Task: estimate the GGA-PBEsol result for the band of the wag of CH2 bonded to two C (mixed with the twist of CH2 bonded to two C; 4 modes per cell) at the reacting site after the step O-H* + Ir(EtCp)(cod) → O-Ir(cod)* + EtCpH (cod = 1,5-cyclooctadiene) on OH-terminated α-cristobalite SiO2(101) with 4.9 single Si-OH groups per nm² (slab model with a cell area of 1.6 nm²) (remark: not checked against measurements; another conformer than in r2SCAN+rVV10; the product may have lower forms; rough, from few k-points).
Answer: integrated IR absorption intensity per cell, summed over both in-plane polarisations 11 km/mol